DFT results

* Zr3ON in R-3: DFT (r2SCAN) shortest Zr–N bond length 2.24 angstrom, shortest Zr–O bond length 2.28 angstrom
* Mn5Si in Cmmm, (001) surface, top layer 3 Mn, then Mn2Si and, on the other side, top layer Mn2Si, then 3 Mn: DFT (r2SCAN) mean specific surface energy 1.67 J/m², mean direction-averaged surface stress (tensile positive) 0.6 N/m
* SnZn2O4 in P4122, O interstitial: r2SCAN with HSE06 band edges (remark: further charges may be stable) emission bandwidth at 300 K for electron capture by a center of charge +1 0.55 eV
* RbMoO6I in Pna21, Ba incorporated on the Rb sublattice: r2SCAN with HSE06 band edges (remark: further charges may be stable) emission bandwidth at 300 K for hole capture by a center of charge 0 0.60 eV